DFT results

| crystal | theory | remark | result |
|---|---|---|---|
| interstitial H in amorphous In-Si oxide (In:Si = 5:1) | HSE06 (relaxed in HSE06) | a learned potential made the glass; not checked against measurements; only 6 of 18 sites gave a value; in r2SCAN it would probably ionise first at some sites; a larger cell would probably lower r2SCAN's barrier at some sites | σ(E_m,min) over sites, metal-bound H → OH, q = -1 0.41 eV |
| F_i in a-In-Ga-O (In:Ga = 1:1) | HSE06 (relaxed in HSE06) | a learned potential made the glass; not checked against measurements; a lower hop is often missed; one hop doesn't show how mobile it is | σ over sites of the minimum single-hop migration barrier, F at q = -1 0.26 eV |
| a-In-Ga-Zn-O (In:Ga:Zn = 1:2:1) containing an Cl_i defect | HSE06 (relaxed in HSE06) | a learned potential made the glass; not checked against measurements; a lower hop is often missed; one hop doesn't show how mobile it is | σ over sites of the minimum single-hop migration barrier, Cl at q = -1 0.94 eV |
| a-In-Ga-Zn-O (In:Ga:Zn = 1:1:4) containing an O_i defect | HISS | a learned potential made the glass; not checked against measurements; it may sooner change its charge at most sites; a lower hop is often missed | standard deviation over sites of the lowest single-hop barrier (charge 0, the O-O bond passes to another pair of O) 0.44 eV |
| Cl_i in a-In-Ga-O (In:Ga = 1:5) | HSE06 (relaxed in HSE06) | a learned potential made the glass; not checked against measurements; a lower hop is often missed; one hop doesn't show how mobile it is | σ over sites of the minimum single-hop migration barrier, Cl at q = -1 0.72 eV |
| a-In-Ga-Zn-O (In:Ga:Zn = 1:1:2) containing an O_i defect | HSE06 | a learned potential made the glass; not checked against measurements; it may sooner change its charge at some sites; a lower hop is often missed | standard deviation over sites of the lowest single-hop barrier (charge -2, the spare oxide ion moves on) 0.39 eV |
| F_O in amorphous In-Zn oxide (In:Zn = 1:1) | HSE06 (relaxed in HSE06) | a learned potential made the glass; not checked against measurements; a lower hop is often missed; one hop doesn't show how mobile it is; the sites that gave a value needn't be typical | σ over sites of the minimum single-hop migration barrier, F at q = +1 0.67 eV |
| a-In-Sn-Zn-O (In:Sn:Zn = 4:1:1) containing an H_i defect | HISS | a learned potential made the glass; not checked against measurements; in r2SCAN it would probably ionise first at some sites; a larger cell would probably lower r2SCAN's barrier at some sites | std. dev. of the lowest single-hop energy barrier over sites, H migration among metal sites, charge state -1 0.34 eV |
| interstitial Cl in amorphous In-Zn oxide (In:Zn = 1:2) | HISS | a learned potential made the glass; not checked against measurements; a lower hop is often missed; one hop doesn't show how mobile it is; the sites that gave a value needn't be typical | σ over sites of the minimum single-hop migration barrier, Cl at q = -1 0.26 eV |
| V_O in amorphous Al-Sn-Zn-O (Al:Sn:Zn = 1:2:4 at. ratio) | DD-PBE0 | a learned potential made the glass; not checked against measurements | standard deviation across sites of the minimum activation energy for a single vacancy jump, in the +2 charge state 0.40 eV |
| a-In-Ga-Sn-O (In:Ga:Sn = 1:1:1) containing an H_i defect | HSE06 (relaxed in HSE06) | a learned potential made the glass; not checked against measurements | site-to-site spread (SD) of the lowest single-hop O–O proton transfer barrier, q = +1 0.31 eV |
| O_i in a-Ga-Zn-O (Ga:Zn = 1:5) | r²SCAN | a learned potential made the glass; not checked against measurements; it may sooner change its charge at some sites; a lower hop is often missed | standard deviation over sites of the lowest single-hop barrier (charge -2, the spare oxide ion moves on) 0.25 eV |
| one F atom replacing one O atom in amorphous In-Ga-Zn oxide (In:Ga:Zn atomic ratio 5:1:6) | DD-PBE0 | a learned potential made the glass; not checked against measurements; a lower hop is often missed; one hop doesn't show how mobile it is | σ over sites of the minimum single-hop migration barrier, F at q = +1 0.57 eV |
| vacant O site in amorphous Sn–Zn oxide (Sn:Zn = 2:1) | HSE06 | a learned potential made the glass; not checked against measurements | standard deviation across sites of the minimum activation energy for a single vacancy jump, in the +2 charge state 0.43 eV |
| one Cl atom replacing one O atom in amorphous In-Ga-Zn oxide (In:Ga:Zn atomic ratio 2:3:1) | HISS | a learned potential made the glass; not checked against measurements; a lower hop is often missed; one hop doesn't show how mobile it is; the sites that gave a value needn't be typical | σ over sites of the minimum single-hop migration barrier, Cl at q = +1 0.49 eV |
| one Cl atom replacing one O atom in amorphous In-Ga-Zn oxide (In:Ga:Zn atomic ratio 2:1:2) | HISS | a learned potential made the glass; not checked against measurements; a lower hop is often missed; one hop doesn't show how mobile it is; the sites that gave a value needn't be typical | σ over sites of the minimum single-hop migration barrier, Cl at q = +1 0.67 eV |